First-principles data

[rev-vdW-DF2] Hf5S2Se6Te2 (P3m1), (0001)-plane biaxial strain: +2.4%: volume = 26.1 Å^3/atom
[PBEsol] Cs2LiCoC6N6 (Fm-3m) (remark: doubtful): electron effective mass = 5.47 m_e
[LDA] AgSnBi2Te4 (P2/m) (remark: doubtful: it includes the strain energy of another functional's geometry): E_f = -0.11 eV atom⁻¹
[HSE06] Pd3CuIn2 (P3m1) (remark: doubtful: it includes the strain energy of another functional's geometry): E_f = -0.27 eV atom⁻¹
[PBEsol+D3(BJ)] MgZn3Se3Te (Amm2): calculated lowest direct band-gap energy E_dir = 1.137 eV
[HSE06] Mg2BiI (P4/mmm): DOS near EF (about ±0.2 eV) = 0.215 states/eV per atom, average band velocity magnitude at EF = 6.391 10⁵ m/s
[PET-OMAD-S (machine-learned potential)] AgGa3AsPSe2 (P2), P2 order: volume = 22.8 Å^3/atom
[mBEEF] C6H2F4O2 (P21/c), at a pressure of 1.5 GPa: electron effective mass = 0.62 m_e
[PBEsol] Au2CdGeSe2Te2 (Fmm2): E_f = -0.08 eV atom⁻¹
[r²SCAN] BaScSiF (P4/nmm) (remark: doubtful): mh* (harmonic average over directions) = 1.125 m_e
[HSE06] TaCo (Pm-3m) (remark: not the ground state): E_f = -0.40 eV atom⁻¹
[r²SCAN] ScCoZn (Imma), (100)-plane biaxial strain: +2%: DOS near EF (about ±0.2 eV) = 0.609 states/eV per atom, energy relative to the unstrained structure = 6.915 meV atom⁻¹, direction-averaged in-plane stress σip (positive for tension) = 3.930 GPa
[vdW-DF-C09] PtSnMoSe6 (P3m1): DOS near EF (about ±0.2 eV) = 0.223 states/eV per atom
[PBEsol] TiAu4Zn3 (Cmmm): D_calc = 13.70 g/cm^3, mean nearest-neighbour distance = 2.706 Å
[r²SCAN] ZnGeAs2 (Aem2): D_calc = 5.273 g/cm^3, mean nearest-neighbour distance = 2.422 Å, cell length a = 8.022 Å, b = 8.032 Å, c-axis lattice parameter = 11.26 Å [measured: ZnGeAs2 (chalcopyrite, I-42d): density = 5.32 g/cm³]
[rev-vdW-DF2] AsFCl2 (Cm): volume = 25.5 Å^3/atom
[r²SCAN+D3(BJ)] Lu5Se4P (I4/mmm): volume = 21.6 Å^3/atom
[MACE-MPA-0 (machine-learned potential)] HgMn3S2Te2 (R3m) (remark: without LO-TO splitting): highest phonon wavenumber at q = 0 (without LO–TO splitting) = 275 cm⁻¹
[PBEsol] BaPt2P (I41/amd): DOS near EF (about ±0.2 eV) = 0.355 states/eV per atom, GH = 21.41 GPa, VRH-averaged elastic modulus E = 59.73 GPa, elastic stiffness constant C11 = 151.6 GPa, elastic stiffness constant C12 = 35.88 GPa, elastic stiffness constant C13 = 71.82 GPa
[HSE06] GaAl3P2As2 (Amm2), (010)-plane biaxial strain: -2.4%: calculated band gap = 1.71 eV
[HSEsol] CsKCu2C4 (P4/mmm), +0.5% biaxial strain in the (001) plane: calculated lowest direct band-gap energy E_dir = 3.057 eV
[vdW-DF] In5Ga3P4As4 (Cm), +1.5% biaxial strain in the (010) plane, other dimensions held (remark: doubtful: the gap is so narrow that the bands may be crossed or inverted): calculated band gap = 0.08 eV
[EV93] CrRh4 (I4/m): DOS near EF (about ±0.2 eV) = 1.052 states/eV per atom, spin polarisation of the electronic states near the Fermi level = 23.31 %, highest spin moment of any atom = 2.349 μ_B
[HISS] Co2RuSi2 (R3m): DOS near EF (about ±0.2 eV) = 0.247 states/eV per atom, spin polarisation of the electronic states near the Fermi level = -23.71 %, highest spin moment of any atom = 1.480 μ_B
[HSE06@PBE] HfZrO4 (I41/a): calculated lowest direct band-gap energy E_dir = 6.278 eV
[rVV10] rock-salt TaC, (111)-plane biaxial strain: -1.2%: calculated band gap = 0.00 eV
[PBEsol] Nb3Zr2W3 (Immm), lattice parameters set to Nb3V2W3 values: bulk modulus K = 284 GPa
[SevenNet-0 (machine-learned potential)] PdNi5Te6Se2 (R3m), (0001)-plane biaxial strain: +1%: energy relative to the unstrained structure = 0.753 meV atom⁻¹, direction-averaged in-plane stress σip (positive for tension) = 0.577 GPa
[PBEsol] Föppl-structure LiO, +1.5% uniaxial strain parallel to [1-100]: E_onset (α = 10 μm⁻¹) = 4.138 eV, optical reflectivity at a wavelength of 589 nm = 10.88 %, real refractive index (589 nm) = 1.984, k (589 nm) = 0.026, real refractive index (193 nm) = 1.833, k (193 nm) = 0.016
[LDA] WCo2Al3 (P4/mmm): DOS near EF (about ±0.2 eV) = 0.536 states/eV per atom
[r²SCAN] TaNb6Au (Amm2): DOS near EF (about ±0.2 eV) = 0.775 states/eV per atom
[r²SCAN] Zn3Hg4STe6 (R3m): D_calc = 6.840 g/cm^3, mean nearest-neighbour distance = 2.678 Å, cell length a = 4.440 Å, c-axis lattice parameter = 76.61 Å, mean bond length between the Zn site and its 4 nearest neighbours = 2.658 Å